* La₃RhAl₃Ge₂ (space group P6̄2m): r2SCAN meta-GGA resistivity–mean free path product along the worst axis 46.4 ×10⁻¹⁶ Ω m²
* Ba₃Ag₉In₂ (space group Immm): r2SCAN meta-GGA resistivity–mean free path product along the worst axis 24.2 ×10⁻¹⁶ Ω m²
* Zn₈In (space group I4/mmm): r2SCAN meta-GGA resistivity–mean free path product along the worst axis 6.78 ×10⁻¹⁶ Ω m²
* Y₇RuS₅ (space group Cmc2₁): r2SCAN meta-GGA resistivity–mean free path product along the worst axis 132 ×10⁻¹⁶ Ω m²
* Nb₃WMo₂ (space group Imma): r2SCAN meta-GGA resistivity–mean free path product along the worst axis 8.49 ×10⁻¹⁶ Ω m²
* Ba3Mg4Zn4 (space group Immm): r2SCAN meta-GGA resistivity–mean free path product along the worst axis 24.4 ×10⁻¹⁶ Ω m²
* Ta2Pd9Ag (space group P4/mmm): r2SCAN meta-GGA resistivity–mean free path product along the worst axis 60.5 ×10⁻¹⁶ Ω m²
* Pd8Ge2S (space group C2/m): r2SCAN meta-GGA resistivity–mean free path product along the worst axis 26.6 ×10⁻¹⁶ Ω m²
* EuRhGe₃ (space group I4mm): r2SCAN meta-GGA resistivity–mean free path product along the worst axis 22.5 ×10⁻¹⁶ Ω m²
* LaTiTaIr2 (space group I-4m2): r2SCAN meta-GGA resistivity–mean free path product along the worst axis 26.5 ×10⁻¹⁶ Ω m²
* MoICl₃ (space group Cc): r²SCAN+U+rVV10 resistivity–mean free path product along the worst axis 458 ×10⁻¹⁶ Ω m², spin polarisation of the current 100 %
* Y2MgCu2 (space group C2/c): r2SCAN meta-GGA resistivity–mean free path product along the worst axis 20.7 ×10⁻¹⁶ Ω m²
* Ti₄Co₂In₅ (space group P2/m): r2SCAN meta-GGA resistivity–mean free path product along the worst axis 70.3 ×10⁻¹⁶ Ω m²
* RhPd7Cu4 (space group P-1): r2SCAN meta-GGA resistivity–mean free path product along the worst axis 14.7 ×10⁻¹⁶ Ω m², spin polarisation of the current 32 %
* CoMnSe₄ (space group P2/m): r²SCAN+rVV10 resistivity–mean free path product along the worst axis 34.0 ×10⁻¹⁶ Ω m², spin polarisation of the current 32 %
* La5Au2Ge2 (space group Cmce): r2SCAN meta-GGA resistivity–mean free path product along the worst axis 41.5 ×10⁻¹⁶ Ω m²